Calculated properties

Calculations on cubic Pd-Cu compound Pd7Cu (Fm-3m) with r2SCAN yield a formation energy of -0.03 eV atom⁻¹.
Calculations on tetragonal La3Nb2N6 (lanthanum niobium nitride) (I4/mmm) with r2SCAN yield a formation energy of -1.57 eV atom⁻¹.
With r2SCAN, we obtain for cubic Nb-Co compound Nb3Co (Pm-3n) a formation energy of -0.01 eV atom⁻¹.
With optB86b-vdW, we obtain for rhombohedral KDyO2 (potassium dysprosium oxide) (R-3m) a formation energy of -2.97 eV atom⁻¹.
With r2SCAN, we obtain for triclinic Sc4Tc6Si8P (P1) (no spin) a formation energy of -0.69 eV atom⁻¹.
Calculations on rhombohedral Ca-Ga compound CaGa (R-3m) with r2SCAN yield a formation energy of -0.46 eV atom⁻¹.
Calculations on rhombohedral ZrB (zirconium boride) (R-3m) with r2SCAN+D4 yield a formation energy of -0.77 eV atom⁻¹.
With r2SCAN+U, we obtain for triclinic Bi2FeGaO6 (bismuth iron gallium oxide) (P1) a formation energy of -1.64 eV atom⁻¹.
With PBEsol, we obtain for rhombohedral TiVC2 (titanium vanadium carbide) (R-3m) a formation energy of -0.73 eV atom⁻¹.
Calculations on cubic Sc4Ge3 (scandium germanide) (I-43d) with r2SCAN yield a formation energy of -0.93 eV atom⁻¹.
Calculations on monoclinic Sc3SiSe2 (C2/c) with r2SCAN yield a formation energy of -1.54 eV atom⁻¹.
Calculations on orthorhombic Pd4Te (palladium telluride) (Fdd2) with r2SCAN yield a formation energy of -0.19 eV atom⁻¹.